Simulation summary

SevenNet-l3i5 (machine-learned potential) gives Cd2 Cl1 P1 (space group R3m) a formation energy of -0.42 eV per atom.
DFT (PBEsol) gives C2 Pb1 Si12 Sn1 (space group R3m) (remark: doubtful: it includes the strain energy of another functional's geometry) a formation energy of 0.33 eV per atom.
DFT (PBEsol) predicts that Cd1 F1 Sb1 Sr1 (space group P4/nmm) has a formation energy of -1.77 eV per atom.
rSCAN gives Lu1 O4 Ta1 (space group C2/m) (remark: doubtful: it includes the strain energy of another functional's geometry) a formation energy of -3.50 eV per atom.
DFT (PBE) predicts that Pt3 Se4 Te2 (space group C2/m) has a formation energy of -0.38 eV per atom.
PET-OMat-S (machine-learned potential) gives As1 Cl1 Ga2 (space group Pmn2_1) (remark: doubtful: the cell's symmetry or starting geometry may have kept it from a lower structure) a formation energy of -0.45 eV per atom.
DFT (PBEsol) predicts that As1 Bi1 Cl8 Tl2 (space group Immm) has a formation energy of -0.88 eV per atom.
PBE+D3(BJ) gives Mo2 O8 Zr1 (space group P-3m1) a formation energy of -2.40 eV per atom.
PBE+D3(BJ) predicts that In3 S4 Sb3 Se1 Te4 (space group Cm) has a formation energy of -0.33 eV per atom.
DFT (LDA) predicts that tetragonal scheelite BiVO4 (remark: doubtful: it includes the strain energy of another functional's geometry) has a formation energy of -2.13 eV per atom.
PBEsol+D3(BJ) predicts that Al1 In5 N6 (space group P31m) (remark: doubtful: it includes the strain energy of another functional's geometry) has a formation energy of -0.29 eV per atom.
PBE+D2 gives a two-dimensional (2D) nanosheet of 3R-MoSSe (space group R3m) (1 layer thick) (remark: doubtful: it includes the strain energy of another functional's geometry) a formation energy of -0.71 eV per atom.
DFT (PBEsol) gives Ge1 N4 Si2 (space group P2_1/m) (remark: doubtful) a formation energy of -0.90 eV per atom.
DFT (LDA) predicts that B2 Fe1 Ni1 (space group Pmn2_1) (remark: doubtful: it includes the strain energy of another functional's geometry) has a formation energy of -0.38 eV per atom.
rSCAN gives a two-dimensional (2D) nanosheet of Mo1 O4 Ta1 (space group Pm) (1 layer thick) (remark: doubtful: it includes the strain energy of another functional's geometry) a formation energy of -2.26 eV per atom.
rSCAN gives PbSi5Ge3C3 (space group Cm) (remark: doubtful: it includes the strain energy of another functional's geometry) a formation energy of 0.37 eV per atom.
MACE-MPA-0 (machine-learned potential) gives Sr2Mg3InAg2 (space group I4mm) a formation energy of -0.14 eV per atom.
PBE+D3(BJ) predicts that 1T-TiSe2 has a formation energy of -1.12 eV per atom.
MACE-MPA-0 (machine-learned potential) predicts that ordered Si2.5Ge0.5N4 (space group Pm) has a formation energy of -0.98 eV per atom.
WC gives C1 Ta1 V1 (space group P3m1) (remark: doubtful: it includes the strain energy of another functional's geometry) a formation energy of -0.58 eV per atom.
DFT (PBEsol) gives Li6 O8 P1 V1 (space group Pm) a formation energy of -2.46 eV per atom.
rev-vdW-DF2 predicts that chalcopyrite AgGaS2 (space group I-42d) (remark: doubtful: it includes the strain energy of another functional's geometry) has a formation energy of -0.58 eV per atom. Experiment gives it a formation enthalpy of -302.8 kJ/mol (298 K, EMF).
PBE+D3(BJ) gives a sheet of Sn2ZnO3 (space group P21/m) (1 layer) a formation energy of -1.16 eV per atom.
DFT (PBE) gives Hf2CN (space group Pmmn) a formation energy of -1.45 eV per atom.
DFT (PBE) predicts that ScAl2GaO6 (space group R3) (remark: doubtful: it includes the strain energy of another functional's geometry) has a formation energy of -2.76 eV per atom.
PBE+D3(BJ) predicts that a two-dimensional (2D) nanosheet of Bi1 Sb1 Se2 Te1 (remark: doubtful: it includes the strain energy of another functional's geometry) has a formation energy of -0.19 eV per atom.
PET-MAD-S 1.6 (machine-learned potential) gives MgZnTe2 (space group P3m1) a formation energy of -0.82 eV per atom.
MACE-MPA-0 (machine-learned potential) gives HfZr2TiSi4 (space group Pm) a formation energy of -0.86 eV per atom.
DFT (PBEsol) gives Ag1 Bi1 Br6 Cs2 (space group P4/mmm) a formation energy of -1.21 eV per atom.
DFT (r2SCAN) gives Sc1 Te2 V1 Zr5 (space group Amm2) a formation energy of -0.50 eV per atom.
SevenNet-0 (machine-learned potential) predicts that As3 Ga1 In4 Sb2 (space group Cm) has a formation energy of -0.19 eV per atom.
DFT (PBE) predicts that CsHSO4 (space group P21/c) (remark: doubtful: it includes the strain energy of another functional's geometry) has a formation energy of -1.55 eV per atom. Measurements on it find a formation enthalpy of -1158.1 kJ/mol (298 K).